DFT results

L12 titanium trialuminide, Nb atom occupying an Al lattice site (Nb_{Al}), 1 out of 24
functional: r2SCAN
density of states within about 0.4 eV of the Fermi level: 0.480 states/eV per atom

AgCuSnTe3 [P2_1/m, #11]
functional: r²SCAN+D3(BJ)-ATM+SOC
density of states within about 0.4 eV of the Fermi level: 0.469 states/eV per atom

Nb4AuZnC2 [P-6m2, #187], neutral Zn vacancy (V_{Zn}), 32-site supercell
functional: PBEsol
density of states within about 0.4 eV of the Fermi level: 0.536 states/eV per atom

palladium silicide (Pd2Si) [P31m, #157], In atom occupying a Si lattice site (In_{Si}) (site 2 of 2), 1 out of 9
functional: MN12-SX
density of states within about 0.4 eV of the Fermi level: 0.185 states/eV per atom

Nb4Ag3 [P6/mmm, #191]
functional: LDA
density of states within about 0.4 eV of the Fermi level: 0.998 states/eV per atom

CdPd3O4 [Pm-3n, #223]
functional: PBEsol
density of states within about 0.4 eV of the Fermi level: 0.201 states/eV per atom

TiSn3NbS10 [P3m1, #156], neutral S vacancy (V_{S}) (site 7 of 10), 45-site supercell
functional: r²SCAN+D3(BJ)
density of states within about 0.4 eV of the Fermi level: 0.196 states/eV per atom

kotulskite (palladium monotelluride) [P6_3/mmc, #194], Na atom occupying a Pd lattice site (Na_{Pd}), 1 out of 16
functional: optB88-vdW
density of states within about 0.4 eV of the Fermi level: 0.521 states/eV per atom

TiAlBr5Cl [P1, #1]
functional: PBEsol
density of states within about 0.4 eV of the Fermi level: 0.441 states/eV per atom
spin polarisation near the Fermi level: 90.44 %
largest spin moment on one atom: 0.817 μB

NbMo3C2N2 [P-6m2, #187]
functional: LDA
density of states within about 0.4 eV of the Fermi level: 0.273 states/eV per atom

Ti4ZnN3 [P6_3/mmc, #194], Bi atom occupying a Ti lattice site (Bi_{Ti}) (6-fold site), Bi doping level: 12.5%
functional: v2-sregTM
density of states within about 0.4 eV of the Fermi level: 0.446 states/eV per atom

NpAsSe [P4/nmm, #129], neutral As vacancy (V_{As}), 24-site supercell
functional: PBEsol
density of states within about 0.4 eV of the Fermi level: 2.002 states/eV per atom
spin polarisation near the Fermi level: 90.98 %
largest spin moment on one atom: 3.405 μB

Mg6CoSn2 [P-62m], neutral Sn interstitial, 27-atom cell
functional: vdW-DF-cx
density of states within about 0.4 eV of the Fermi level: 0.394 states/eV per atom
spin polarisation near the Fermi level: -3.24 %
net spin moment of the cell: 0.421 μB
largest spin moment on one atom: 0.272 μB

LuLaO2 [R-3m], neutral La vacancy, 28-atom cell
functional: v2-sregTM
density of states within about 0.4 eV of the Fermi level: 0.284 states/eV per atom

V6Pd3Ni2Ag [C2/m, #12]
functional: HSE06
density of states within about 0.4 eV of the Fermi level: 0.609 states/eV per atom
energy of mixing from V2PdAg and V2PdNi in the P4/mmm structure: 15.27 meV/atom

Ti4SiC2 [Cmcm, #63]
functional: HSEsol
density of states within about 0.4 eV of the Fermi level: 0.326 states/eV per atom

iridium oxide (IrO2) [P4_2/mnm, #136], Co atom occupying an Ir lattice site (Co_{Ir}), Co doping level: 6.25%
functional: HSE06
density of states within about 0.4 eV of the Fermi level: 0.354 states/eV per atom

MgNi3B [Pm-3m, #221], neutral Ni antisite on the Mg site (Ni_{Mg}), 35-site supercell
functional: PBEsol
remark: doubtful: the average over energy may be far from the value at the Fermi level itself, and can even change the other way
density of states within about 0.4 eV of the Fermi level: 0.657 states/eV per atom

Ta3MoSi2 [Fmm2]
functional: r2SCAN
density of states within about 0.4 eV of the Fermi level: 0.643 states/eV per atom

Ca2Pt2In3Sn [Cm], Zn substituting for In (next to 5 Ca, 3 In, 3 Pt and 1 Sn), 16.7% Zn
functional: r2SCAN
density of states within about 0.4 eV of the Fermi level: 0.367 states/eV per atom

Cu3Sn [P6_3/mmc, #194], Mg atom occupying a Sn lattice site (Mg_{Sn}), 1 out of 6
functional: rMS-RPBEl
density of states within about 0.4 eV of the Fermi level: 0.288 states/eV per atom

Ba2ZrRuO6 [I4/mmm, #139]
functional: HSE06
density of states within about 0.4 eV of the Fermi level: 0.011 states/eV per atom
largest spin moment on one atom: 1.292 μB

ordered Hf0.2Ti0.8Te2 [P-3m1, #164], As atom occupying a Te lattice site (As_{Te}) (site 5 of 5), 1 out of 30
functional: HISS
density of states within about 0.4 eV of the Fermi level: 0.223 states/eV per atom

BaPd2PSb [Fmmm, #69], As atom occupying a P lattice site (As_{P}), 1 out of 6
functional: LDA
density of states within about 0.4 eV of the Fermi level: 0.439 states/eV per atom